First-principles data

| compound | space group | case | functional | remark | formation enthalpy [eV atom⁻¹] | expt. |
|---|---|---|---|---|---|---|
| HfGeO₄ (hafnium germanate) | Cmmm | - | RPA@r2SCAN | - | -2.73 | - |
| yttrium silver selenide (YAgSe₂) | P4̄2₁m | - | MS-B86bl | doubtful: it includes the strain energy of another functional's geometry | -1.23 | - |
| MgSnSe2 | P-6m2 | - | LDA | - | -0.67 | - |
| Ni6AgAl2 | Fmmm | - | r²SCAN | doubtful: it includes the strain energy of another functional's geometry | -0.18 | - |
| Cr-Fe-Al compound CrFe₅Al₂ | I4/mmm | - | GGA-PBEsol | - | -0.18 | - |
| lanthanum scandium aluminum oxide (La₂ScAlO₆) | P6̄m2 | - | GGA-PBEsol | - | -3.01 | - |
| Nb-Ta-Co-Ir compound NbTaCo₃Ir | R3m | - | LDA | doubtful: it includes the strain energy of another functional's geometry | -0.32 | - |
| manganese mercury selenide (MnHg₃Se₄) | P4̄3m | - | MACE-MPA-0 (machine-learned potential) | - | -0.28 | - |
| Ag₃SbO₄ | C2/c | - | r²SCAN | doubtful: two programs disagree under PBEsol | -0.69 | - |
| Ti-Mn-Al compound Ti₂Mn₃Al | Cmmm | - | r²SCAN | doubtful | -0.24 | - |
| Nb₂Sn₃S₆Se₄ | P3m1 | - | HSE | doubtful: it includes the strain energy of another functional's geometry | -0.59 | - |
| CuSnSb | F-43m | - | LDA | - | 0.05 | - |
| CdAl₄Sb₄O | R3m | - | r²SCAN | - | -0.48 | - |
| TaS₂ (tantalum disulfide) | Fmm2 | initial structure Fmm2 | optB88-vdW | - | -1.33 | TaS2 (phase not stated): formation enthalpy -84.6 kcal/mol (298 K) |
| Mg2CdGeS4 | Cm | - | r²SCAN | doubtful: it includes the strain energy of another functional's geometry | -1.04 | - |
| Ni5Al | P4/mmm | - | r²SCAN | - | -0.17 | - |